Computed values

neutral Ne atom interacting with a neutral W atom in vacuum, lowest-energy electronic solution found, vs. two non-interacting atoms; scalar-relativistic PBE0 (remark: not checked against measurements); interaction energy at a separation of 0.25 Å 7069.8 eV; interaction energy at a separation of 0.3 Å 4541.2 eV; interaction energy at a separation of 0.35 Å 3012.5 eV; interaction energy at a separation of 0.4 Å 2079.8 eV; interaction energy at a separation of 0.45 Å 1482.5 eV; interaction energy at a separation of 0.5 Å 1078.0 eV
amorphous ternary oxide containing indium and gallium in a mole ratio of 3 to 1, O atom (bonded to 4 In; 3.84 Å from the defect) at an O vacancy holding two H (charge +2; as one H on metal and a hydroxyl; the missing O was bonded to 3 In; nearest metals In at 1.8 Å, In at 2.2 Å, In at 2.3 Å, In at 3.7 Å and In at 3.7 Å); HSE06 on r2SCAN geometries (remark: such values missed their lab check; a learned potential made the glass); ¹⁷O NMR quadrupolar coupling parameter C_Q 4.14 MHz
TaC–monoclinic HfO₂–TaC junction with all three layers (001)-oriented, model's 15 Hf atoms bonded to six O in the monoclinic HfO2(001) in a stack; PBEsol on r2SCAN geometries (remark: atoms' shifts narrowly missed their lab check; one small model of the interface; the shift's zero is unsure by a few tenths of an eV; the frozen core made Hf's shifts 21% too large in test molecules); mean ΔEB(Hf 4f) (initial state, relative to mean EB at 3–5.5 Å from the metal in monoclinic HfO₂(001)) 0.06 eV; min ΔE_init(Hf 4f) relative to the mean binding energy 3–5.5 Å from the metal in monoclinic HfO₂(001) -0.65 eV; highest Hf 4f binding energy shift excluding final-state effects, measured from the average line 3 to 5.5 Å away from the metal in monoclinic HfO₂(001) 0.61 eV
gaseous ZrCl3(NHtBu), name: (tert-butylamido)trichlorozirconium; ωB97M-V without VV10//ωB97X-D3(BJ) (remark: not checked against measurements); rotationally averaged electronic polarisability in the static limit 21.0 Å^3
rutile TiO2 in P42/mnm, interstitial F; DD-RSH-CAM (remark: a lower state may be missing; this method missed its lab check); lowest stable charge state -1 e
aqueous-phase [Ni(C₇H₃NO₄)(H₂O)₃], octahedral, triplet, ligand bound by 2 carboxyl O and 1 ring N; ligand, in any protonation state: dipicolinate; ωB97M-V/SMD//B3LYP-D4 with no outer waters; intrinsic atomic orbital (IAO) charge of the Ni atom 1.38 e; intrinsic atomic orbital charge on the dipicolinate ligand -1.64 e; average intrinsic atomic orbital (IAO) charge per coordinated water molecule 0.09 e; q_IAO(most positive H) 0.434 e; spin population on Ni 1.75
alpha-quartz SiO2 in P3221, C on O's site next to Sn on Si's site, charge -1, spin 1/2, about C1 symmetry, nucleus: C with 1 Si at 1.78 Å and 1 Sn at 2.02 Å, part of the defect and with the most spin; r2SCAN on HSE06 geometries (remark: in a test radical the isotropic part was over 25% off the all-electron value); A_iso(¹³C) 123 MHz; ¹³C anisotropic hyperfine parameter b (A∥ = a + 2b) 68.2 MHz
pristine Rh(111), C atom (bonded to O and Co, and to 3 Rh of the surface; one of 2 alike) of intact adsorbed dicobalt hexacarbonyl tert-butylacetylene, adsorbate coverage of 1.01 per nm²; PBEsol ΔSCF on r2SCAN+rVV10 geometries (remark: not checked against measurements; at best metastable, as a reacted form is lower); core-level C 1s binding-energy shift (relative to C bonded to O and Co in gaseous CCTBA, after adding the adsorbate-free surface's work function) -2.28 eV
CH₂F₂ adsorbed on OH-terminated amorphous HfO₂ (6.7 OH nm⁻²), intact molecule, surface coverage 0.84 nm^-2; r2SCAN+rVV10 (remark: not checked against measurements; one small patch, and a learned potential made the glass); Ead (negative values indicate attraction to the surface) -0.68 eV
gas-phase dissociation ZnCl2(SMe2) → ZnCl2 + Me2S; B2GP-PLYP-D3(BJ)//ωB97X-D3(BJ) (remark: not checked against measurements); 0 K bond dissociation energy 0.81 eV
the product complex of the gas-phase abstraction Rh(acac)3 + OH → Rh(CH3C(O)CHC(CH2)O)(acac)2 + H2O, doublet; acac: acetylacetonate; ωB97X-D3(BJ); C-H internuclear distance for the bond broken in going from reactants to products 3.95 Å; Mayer bond order (MBO) of the C–H bond cleaved during the reaction 0.00; r(O–H) for the bond made in the reaction 0.97 Å; O-H Mayer bond order (bond formed by the reaction) 0.99
4H-carborundum, (Hᵢ–Cl_C) defect complex, 4H polytype, +2 charge state, C site with 4 Si neighbors at 1.89 Å; r2SCAN (remark: such values missed their lab check; the frozen core may make Si's shifts 10 to 20% too large); initial-state Si 2p core-level binding energy shift relative to the pristine crystal for an atom 0.5 Å from the defect center 0.50 eV; initial-state Si 2p BE shift vs. the perfect crystal (avg. of 2 atoms, 3.0 Å from defect center) 0.60 eV; initial-state Si 2p core-level binding energy shift relative to the pristine crystal for an atom 3.1 Å from the defect center 0.61 eV; initial-state Si 2p BE shift vs. the perfect crystal (avg. of 2 atoms, 3.4 Å from defect center) 1.64 eV; initial-state Si 2p core-level binding energy shift relative to the pristine crystal for an atom 3.5 Å from the defect center 1.68 eV; initial-state Si 2p core-level binding energy shift relative to the pristine crystal for an atom 4.3 Å from the defect center 0.47 eV